Formula; Symmetry; Method; Remark; Result
ThPt3Be; P4mm, tetragonal; GGA-PBEsol; -; "crystallographic density Dx 16.30 g cm⁻³; decomposition energy (negative if stable) 16 meV atom⁻¹; total density of states (TDOS) at EF 0.30 per eV per atom"
Fe4O3F5; Cmcm, orthorhombic; r²SCAN+U; without scattering by spins; "BTE-calculated LTC along the a axis at 300 K using r2SCAN+U 5.82 W/m·K; b-axis κL at 300 K from the phonon BTE with r2SCAN+U 8.19 W/m·K; κL along c at 300 K (r2SCAN+U, phonon BTE) 6.53 W/m·K; maximum directional κL at 300 K from the r2SCAN+U phonon Boltzmann transport equation 8.19 W/m·K; κl,avg (300 K, isotopically pure, BTE, r²SCAN+U) 6.85 W/m·K"
AlHf6N4; R-3m; GGA-PBEsol; -; cell volume per atom 13.9 A^3/atom
Cu2AlBTe4; I-4; r²SCAN; -; "modulus of rigidity 34 GPa; Young's modulus 87 GPa"
PbSn2S5; Pnma; HSE; -; "calculated Eg^dir 1.45 eV; calculated band gap in the presence of spin-orbit coupling 1.11 eV"
CaMnO3 (210); Pnma, orthorhombic; r²SCAN; -; specific surface energy 1.56 J/m^2
BaFe2Sb2 (102); I4/mmm, tetragonal; r²SCAN; -; specific surface energy 0.61 J/m^2
K2LiVO4; Pbca; r²SCAN; -; formation energy per atom -2.39 eV/atom